Computed values

With r²SCAN, we obtain for KC3ON4H [C2/c] (NM calculation) a formation energy from the elements of -0.5 eV/atom.

With r²SCAN, we obtain for Hf2VMoSi2 [P-4m2] a density of 9.56 g/cm3, an energy relative to competing phases of 17 meV atom⁻¹, a cohesion energy of 6.14 eV/atom and a total density of states (TDOS) at E_F of 0.32 per eV per atom.